First-principles data

When layered hexagonal (held flat) AlN with Mg on 16.7% of the cation sites and Hf on 16.7% of the cation sites (clamped to the wurtzite phase's (0001) plane at -1% biaxial strain, one quasi-random Al32Mg8Hf8N48 cell) is calculated with HSE06 on r2SCAN+rVV10 geometries (remark: not checked against measurements), the valence band maximum relative to that of the wurtzite film, aligned at the anions is 0.90 eV and the energy of the lowest unoccupied state measured from the wurtzite film's, with the anions as the common reference is -0.61 eV.